Calculated properties

With r2SCAN, we obtain for Cu₂SrSiSe₄ (I222, No. 23) an avg. Bader charge (Sr) of 1.56 e, an avg. Bader charge (Cu) of 0.35 e, an avg. Bader charge (Si) of 2.19 e and an avg. Bader charge (Se) of -1.11 e. Calculations on PuAgNaBr₆ (P-31c, No. 163) with r2SCAN+rVV10 yield a theoretical minimum direct energy gap of 0.62 eV and a theoretical band gap with SOC of 0.71 eV. Calculations on Nb₂CdRa₃O₉ (P-3m1, No. 164) with r2SCAN shifted to the HSE06 gap yield a n(E ⊥ c) at 589 nm of 2.18 and a refractive index n in the crystallographic c direction at λ = 589 nm of 2.16. Calculations on In₂IrZr (Cmcm, No. 63) with r2SCAN yield an optical dielectric constant (real part, 633 nm) of -2.5 and an imaginary part of the dielectric constant at a wavelength of 633 nm of 27.